r²SCAN predicts that In4GeS3 in I4/mmm (+2% uniaxial strain along [100]) has an electronic density of states near the Fermi level (within about 0.2 eV) of 0.246 states/eV per atom, a strain energy of 2.029 meV per atom and a stress along the uniaxial loading direction (positive for tension) of 1.544 GPa.
GGA-PBEsol gives RhNi2Ag3 in P4/mmm (on the lattice of RhNi2Zn3) an electronic density of states near the Fermi level (within about 0.2 eV) of 1.273 states/eV per atom, a spin polarisation near the Fermi level of -38.28 % and a max. atomic spin moment ms of 0.484 Bohr magnetons.
GGA-PBEsol gives MgSc2Sn in P4/mmm an electronic density of states near the Fermi level (within about 0.2 eV) of 1.069 states/eV per atom, an average band velocity magnitude at EF of 2.637 10⁵ m/s, a GH of 41.12 GPa, an aggregate Young's modulus Y (VRH) of 102.6 GPa, an elastic stiffness constant C11 of 120.0 GPa and an elastic stiffness constant C12 of 25.49 GPa.
r²SCAN+SOC predicts that BaHfBi2 in R-3m (+1% biaxial strain in the (0001) plane) has an electronic density of states near the Fermi level (within about 0.2 eV) of 0.227 states/eV per atom, an average band velocity magnitude at EF of 5.456 10⁵ m/s, a strain energy of 1.519 meV per atom and an avg. in-plane stress (+ = tension) of 0.715 GPa.